DFT results

| formula | space group | case | method | result |
|---|---|---|---|---|
| AsO₄Sc | Cmcm | - | r2SCAN | theoretical density 3.966 g/cc; mean nearest-neighbour distance 1.750 Å; a-axis lattice constant 5.552 Å; unit-cell parameter b 8.274 Å; cell length c 6.704 Å; average distance between As and its 4 nearest neighbours 1.697 Å |
| Ni₉Ti₂Y | R3̄m | - | PBEsol | compression modulus 189 GPa |
| InSb | P3m1 | point defect As(In), 1/18 substitution | PBEsol | calculated energy gap between occupied and unoccupied states 0.000 eV |
| (001) Co₅Mn₆Ni surface | Immm | slab thickness = 18.0 Å | r2SCAN+rVV10 | WF 4.5 eV |